CoNi2 (P-3m1), (0001) surface, 18.0 Å film / GGA-PBEsol / density of electronic states g(E) within roughly 0.2 eV on either side of the Fermi level 1.235 states/eV per atom / spin polarization near the Fermi level -73.96 % / highest spin magnetic moment among all atomic sites 1.756 Bohr magnetons